Computed values

Within r2SCAN on r2SCAN+rVV10 geometries, a freestanding TiO₂ thin film with (100) surfaces and 6 cation layers derived from the orthorhombic α-PbO₂-type structure (Pbcn) (indexed on a 4.5 × 5.5 × 4.9 Å cell, with 1 H2O taken up on each face per 27 Å² cell) (remark: not checked against measurements; these methods wrongly put other TiO2 phases below rutile) is found to have an energy relative to bulk rutile (P42/mnm) and isolated H₂O at 0 K of 145.1 meV per cation and a ΔE_bulk of the parent crystal vs. rutile (P42/mnm) of -19.5 meV per cation.